Computed values

At the G0W0@r2SCAN, before the exciton level, K₂ZrO₃ (potassium zirconate) (Pnma) shows a calculated band gap by G0W0, before the exciton of 6.09 eV.